Computed values

O-vacancy defect near the interface of an amorphous Al2O3 film on amorphous InGa3Zn2O8, 0.4 Å into the amorphous Al2O3 from interface 2
functional: hybrid DFT (HSE06)
remark: one site in one model; one charge is only metastable; includes a wider rearrangement of the stack; a lower structure may be missing; this method missed its lab check
thermodynamic charge-state transition energy (+2/+1) measured from the valence band top of amorphous InGa3Zn2O8: 4.52 eV

O-vacancy defect near the interface of an amorphous HfO2 film on amorphous InGa3Zn2O8, 5.0 Å into the amorphous InGa3Zn2O8 from interface 1, at a site bonded to 2 Ga + 1 Zn
functional: HISS
remark: one site in one model; one charge is only metastable; the glass itself may hold the carrier; includes a wider rearrangement of the stack; a lower structure may be missing; the same calculation in HSE06 missed its lab check
thermodynamic charge-state transition energy (+2/0) measured from the valence band top of amorphous InGa3Zn2O8: 4.28 eV